{"formula": "Ba2BiSbO6", "sg": "R-3, rhombohedral", "xc": "G0W0 from r2SCAN (with r2SCAN's spin-orbit coupling added)", "theoretical G0W0+SOC direct band gap [eV]": 4.08, "theoretical direct QP gap minus fundamental QP gap (G_0W_0, SOC included) [eV]": 1.12}
{"formula": "InGaSeS2", "sg": "Cmc21, orthorhombic", "xc": "G0W0 from r2SCAN (with r2SCAN's spin-orbit coupling added)", "theoretical G0W0+SOC direct band gap [eV]": 2.76, "theoretical direct QP gap minus fundamental QP gap (G_0W_0, SOC included) [eV]": 0.12}
{"formula": "BiCdO2I", "sg": "Cmcm, orthorhombic", "xc": "G0W0 from r2SCAN (with r2SCAN's spin-orbit coupling added)", "theoretical G0W0+SOC direct band gap [eV]": 2.68, "theoretical direct QP gap minus fundamental QP gap (G_0W_0, SOC included) [eV]": 0.00}
{"formula": "Ca2HIO6", "sg": "P1, triclinic", "xc": "G0W0 from r2SCAN (with r2SCAN's spin-orbit coupling added)", "theoretical G0W0+SOC direct band gap [eV]": 5.64, "theoretical direct QP gap minus fundamental QP gap (G_0W_0, SOC included) [eV]": 0.16}